near-interface Si dangling bond (3 × C back bonds) with CH3 added, SiO2 on polar 4H-SiC faces, 0.8 Å deep in 4H-SiC, interface 1, Si-face (0001) 4H-SiC/SiO2 by r2SCAN (remark: one site in one model; shallow levels aren't counted; a lower structure may be missing; its depth differs with its charge) -> stable charge across the gap of 4H-SiC 0.00 e